DFT results

According to r2SCAN, VTaBC(010) in Cmcm has a r2SCAN-calculated energy of nondissociative adsorption of H2O of -0.74 eV. According to r2SCAN, Hf9Si8N16(0001) in P-31m has a r2SCAN-calculated energy of nondissociative adsorption of H2O of -0.22 eV. According to r2SCAN, the (301) surface of In4SnBi4 in I4/m has a r2SCAN-calculated energy of nondissociative adsorption of H2O of -0.16 eV. At the r2SCAN level, Au5Ta6C4(0001) in R-3m shows a r2SCAN-calculated energy of nondissociative adsorption of H2O of -0.29 eV. According to r2SCAN, Al4Ag3Ta4C2(0001) in R3m has a r2SCAN-calculated energy of nondissociative adsorption of H2O of -0.29 eV. At the r2SCAN level, Ni3FeSi8(111) in Pm-3m shows a r2SCAN-calculated energy of nondissociative adsorption of H2O of -0.25 eV. According to r2SCAN, the (10-10) surface of Ni6BP2 in P-62m has a r2SCAN-calculated energy of nondissociative adsorption of H2O of -0.55 eV. According to r2SCAN, HgAuPd6(112) in C2/m has a r2SCAN-calculated energy of nondissociative adsorption of H2O of -0.43 eV. At the r2SCAN level, the (001) surface of MgRhIr2AlGe in Pnma shows a r2SCAN-calculated energy of nondissociative adsorption of H2O of -0.77 eV. At the r2SCAN level, the (111) surface of MnBr3 in Fddd shows a r2SCAN-calculated energy of nondissociative adsorption of H2O of -0.66 eV. At the r2SCAN level, Sn10In12Mg2PTe23(103) in Imm2 shows a r2SCAN-calculated energy of nondissociative adsorption of H2O of -0.76 eV. According to r2SCAN, Cd4Ir(110) in Im-3m has a r2SCAN-calculated energy of nondissociative adsorption of H2O of -0.31 eV. According to r2SCAN, the (013) surface of RhIrPt in Pmmn has a r2SCAN-calculated energy of nondissociative adsorption of H2O of -0.62 eV. According to r2SCAN, the (0001) surface of Ta2Au2Al2C in P-3m1 has a r2SCAN-calculated energy of nondissociative adsorption of H2O of -0.23 eV. According to r2SCAN, W6GeSi(001) in Pmma has a r2SCAN-calculated energy of nondissociative adsorption of H2O of -0.38 eV. According to r2SCAN, Pd2Rh3Nb(0001) in P-3m1 has a r2SCAN-calculated energy of nondissociative adsorption of H2O of -0.38 eV.